crystal, case, method, remark, result
polar orthorhombic (Pca21) Hf0.5Zr0.5O2 with Sn on 12.5% of the cation sites, "zero stress, one Hf14Zr14Sn4O64 SQS supercell, coherent switching path through the t-phase", r²SCAN+rVV10, "this method missed its lab check; the tetragonal structure is no minimum here, so the path may pass by others; real films switch at far lower fields", "intrinsic coercive field from max. dE/dP along the path, forward switching 12.4 MV/cm; intrinsic coercive field from max. dE/dP along the path, backward switching 11.9 MV/cm"
"near-interfacial V_O in an amorphous Al2O3/In3GaZn2O8 bilayer, both layers amorphous", "2.1 Å from interface 2 in a-Al2O3, coordinated by 2 Al", HSE06, one site in one model; this method missed its lab check, "Fermi-contact term A_iso for Al-27, atom of highest spin density, q = +1 472.3 MHz"
"aqueous conversion of [NiF4(H2O)2]²⁻ (distorted octahedral, triplet) to [NiF4(H2O)]²⁻ (square pyramidal, triplet)", H₂O(l) used to balance the equation, PBE0-D3(BJ)/SMD//B3LYP-D4 with no outer waters, not checked against measurements; a species may have a lower form, standard free energy change ΔG° at 25 °C -0.5 kJ/mol
H/Si(001)-(2×1) (fully covered apart from the reacting sites), "band of the scissor of SiH2 bonded to two Si (one mode per cell) at the reacting site before the step Cl* + H* → HCl(g) (with both atoms from the first of two neighbouring top atoms that aren't dimerised (SiH-Cl and SiH-H); each site atom also has an outer H), 2.4 nm² per periodic cell", PBEsol, not checked against measurements, "integrated IR absorption intensity per cell, polarised along the surface normal 14 km/mol"
gaseous GaMe(OtBu), name: (tert-butoxo)(methyl)gallium, binary-encounter-Bethe (BEB) theory on Hartree-Fock orbitals with an ωB97M-V threshold, not checked against measurements, electron-impact total ionization cross section (TICS) at 8 eV 0.0954 Å²; electron-impact total ionization cross section (TICS) at 10 eV 0.390 Å²; electron-impact total ionization cross section (TICS) at 12 eV 0.771 Å²; electron-impact total ionization cross section (TICS) at 15 eV 2.07 Å²; electron-impact total ionization cross section (TICS) at 20 eV 5.94 Å²; electron-impact total ionization cross section (TICS) at 30 eV 11.7 Å²
amorphous InGaZnO4, "O atom (bonded to 1 In, 1 Ga and 1 Zn; 3.42 Å from the defect) at interstitial H (charge -1; as a hydroxyl; nearest metals Zn at 2.2 Å, Zn at 2.3 Å, Ga at 2.4 Å, In at 2.7 Å and In at 3.0 Å)", LAK on r²SCAN geometries, "such values missed their lab check; a learned potential made the glass; it may ionize in a larger cell; metals trap two of the electrons, and in HSE06 such forms are almost never as stable as charge +1; includes a lasting rearrangement of the glass", oxygen-17 quadrupolar coupling C_Q 3.90 MHz
amorphous In-Ga-Zn-O (In:Ga:Zn = 4:1:1), "In atom (neighbours O at 2.09, 2.09, 2.11, 2.24, 2.30 and 2.51 Å; nearest metal Zn at 3.23 Å; 2.45 Å from the defect) at interstitial H (charge 0; as H on metal; nearest metals Zn at 1.7 Å, In at 2.5 Å, In at 2.7 Å, Zn at 2.9 Å and In at 3.1 Å)", LAK on r²SCAN geometries, a learned potential made the glass; the structure isn't a minimum in HSE06; this form is never the stable one in HSE06, Ns↑ − Ns↓ in the atom's PAW sphere -0.004 electrons; p-orbital spin population in the atom's PAW sphere -0.004 electrons; nd↑ − nd↓ in the atom's PAW sphere 0.001 electrons
the reaction Hf(NH)I3* → Hf(HI)NI2* on Hf/N-terminated HfN(100), -, r²SCAN+rVV10//rev-vdW-DF2, the same calculation in rev-vdW-DF2 missed its lab check; the program warned about an electronic state, Ea from the adsorbed reactant 3.52 eV
"slab model of the tetragonal ZrO2 (110) surface (P42/nmc, free-standing, 6 cation layers)", "Miller indices referred to a 3.6 × 3.6 × 5.2 Å cell, 3 H2O adsorbed per 26 Å² surface cell on each side", one-shot HSE06 on r²SCAN+rVV10 orbitals and geometries, not checked against measurements, ΔE vs. bulk m-phase (P21/c) and free H2O at 0 K -3.7 meV per cation; E(parent bulk) − E(monoclinic P21/c bulk) 96.6 meV per cation
reaction Ru(cymene)(chd)* → Ru(cyclo[C(CH(CH3)2)CHCHC(CH2)CHCH])(chd)* + H* on Ru(0001) precovered with 0.6 cymene per nm², "1.59 nm² cell, chd: 1,3-cyclohexadiene, cymene: p-cymene", harmonic transition-state theory on rev-vdW-DF2, "this method missed its lab check on clean surfaces' barriers; any barrier to entering the layer is left out; may be too fast, as any rise to the separated fragments isn't counted", "base-10 logarithm of the reaction probability per incident gas molecule at 300 °C, if not blocked by the layer 0.0"
3C-SiC crystal (F-43m) with 3.0×10²¹ antimony atoms per cubic centimeter incorporated on 6.25% of its carbon sites, "periodic charge-neutral doping, pristine r2SCAN lattice constants, SOC not included", r2SCAN, not checked against measurements, "E(lowest split CBM level, doped) − E_CBM(undoped) -1.053 eV; spectral weight carried by the lowest level arising from the conduction-band-edge splitting 30 %; energy of the second-lowest split conduction-band-edge level in the doped crystal relative to the undoped edge 0.137 eV; spectral weight of the second-lowest sublevel of the split CBM 66 %"
H2 adsorbed on Al/Sc-terminated Al3Sc(111) precovered with 13.8 N per nm², 1.16 nm² cell, optB88-vdW//rev-vdW-DF2, the same calculation in rev-vdW-DF2 missed its lab check on clean surfaces; the surface itself rearranges; the layer rearranges into a lower form than its reference; the layer is metastable, adsorption energy ΔE_ads (exothermic negative) -0.10 eV